DFT results

bixbyite Y2O3, Sn_Y, 6-fold O-coordinated Y site, mean distance 2.28 Å, total magnetic moment 0 μB for q = -1 and 1 μB for q = -2 | HISS (remark: one charge is never the lowest (negative U); the host also self-traps holes; such values missed their lab check) | vertical emission energy for radiative hole capture at charge state -2 4.49 eV
HfZrO4 [Pc, no. 7], N_i, overall spin moment 1 μB when the defect charge is +2, 0 μB when it is +1, metastable arrangement when it is +1 | DD-r²SCAN (remark: such values missed their lab check) | Eem for electron capture at q = +2 (vertical, if radiative) 2.57 eV | vertical optical ionization energy, electron to the conduction band, initial charge state +1 5.95 eV
monoclinic HfO2, v_O-v_O, at O sites with 4 Hf neighbors (average 2.20 Å) and 3 Hf neighbors (average 2.08 Å), spin moment 0 μB in the +2 charge state and 1 μB in the +1 charge state, with the +2 charge state in a metastable structure | r2SCAN (remark: the pair isn't bound at some charges; such energies were too low in their lab check) | Eem for electron capture at q = +2 (vertical, if radiative) 0.98 eV | vertical optical ionization energy, electron to the conduction band, initial charge state +1 2.55 eV
hexagonal La2O3, Ni_La, overall spin moment 2 μB when the defect charge is -1, 1 μB when it is -2, metastable arrangement when it is -1 | DD-r²SCAN (remark: it has rearranged away from the named sites; the host also self-traps holes; such values missed their lab check) | vertical emission energy for radiative hole capture at charge state -2 2.82 eV | vertical photoionization energy for hole emission from charge state -1 5.30 eV
α-quartz SiO2 [P3221, no. 154], Zr_Si-v_O, overall spin moment 0 μB when the defect charge is +2, 1 μB when it is +1, metastable arrangement when it is +1 | HSE06 (remark: it has rearranged away from the named sites; one charge is never the lowest (negative U); an unsure charge correction; such energies were too low in their lab check) | Eem for electron capture at q = +2 (vertical, if radiative) 1.36 eV | vertical optical ionization energy, electron to the conduction band, initial charge state +1 4.51 eV | vertical emission energy for radiative hole capture at charge state +1 3.31 eV | vertical photoionization energy for hole emission from charge state +2 6.46 eV
anatase (TiO2), Ni_Ti, M_tot = 0 μ_B at q = 0, M_tot = 1 μ_B at q = -1 | DD-r²SCAN (remark: the same atoms are lower as another defect; the host also self-traps holes; such values missed their lab check) | vertical emission energy for radiative hole capture at charge state -1 0.31 eV | vertical photoionization energy for hole emission from charge state 0 2.21 eV
zinc-blende ZnSe [F-43m, no. 216], Cu_Zn, M_tot = 1 μ_B at q = 0, M_tot = 0 μ_B at q = -1 | HISS (remark: such values missed their lab check) | Eem for electron capture at q = 0 (vertical, if radiative) 1.91 eV | vertical optical ionization energy, electron to the conduction band, initial charge state -1 2.36 eV | vertical emission energy for radiative hole capture at charge state -1 0.50 eV | vertical photoionization energy for hole emission from charge state 0 0.95 eV
zinc-blende AlAs, v_As, M_tot = 0 μ_B at q = +3, M_tot = 1 μ_B at q = +2 | DD-r²SCAN (remark: one charge is never the lowest (negative U); such values missed their lab check) | Eem for electron capture at q = +3 (vertical, if radiative) 1.40 eV | vertical photoionization energy for hole emission from charge state +3 0.95 eV
zinc-blende SiGe, v_Si-O_i, ordered compound, not a random alloy, M_tot(q = -1) = 1 μB, M_tot(q = -2) = 0 μB | DD-r²SCAN (remark: the same atoms are lower as another defect; such values missed their lab check) | Eem for electron capture at q = -1 (vertical, if radiative) 0.09 eV | vertical optical ionization energy, electron to the conduction band, initial charge state -2 0.37 eV | vertical emission energy for radiative hole capture at charge state -2 0.73 eV | vertical photoionization energy for hole emission from charge state -1 1.01 eV
β-Ga2O3 [C2/m], Mg on Ga's site next to a vacancy of Ga, on the Ga site with 4 O neighbours at a mean 1.84 Å and the Ga site with 6 O neighbours at a mean 2.00 Å, net spin 2 μB at charge -2 and 1 μB at charge -3, in a metastable form at charge -3 | HSE06 (remark: the pair isn't bound at some charges; its two charges lie on unlike sites; such energies were too low in their lab check) | Eem for electron capture at q = -2 (vertical, if radiative) 0.28 eV | vertical optical ionization energy, electron to the conduction band, initial charge state -3 2.83 eV
4H-SiC, Ge_Si-v_Si, Si(k) and Si(k) sites, total magnetization 2 μ_B (q = -2) and 1 μ_B (q = -3) | HISS (remark: the spin is unsure; the pair isn't bound at some charges; such values missed their lab check) | Eem for electron capture at q = -2 (vertical, if radiative) 0.19 eV | vertical optical ionization energy, electron to the conduction band, initial charge state -3 1.07 eV | vertical emission energy for radiative hole capture at charge state -3 2.61 eV | vertical photoionization energy for hole emission from charge state -2 3.49 eV
cubic diamond (C), W_C, overall spin moment 1 μB when the defect charge is -1, 0 μB when it is -2, metastable arrangement when it is -1 | HISS (remark: such values missed their lab check) | Eem for electron capture at q = -1 (vertical, if radiative) 1.99 eV | vertical optical ionization energy, electron to the conduction band, initial charge state -2 2.82 eV | vertical emission energy for radiative hole capture at charge state -2 3.20 eV | vertical photoionization energy for hole emission from charge state -1 4.03 eV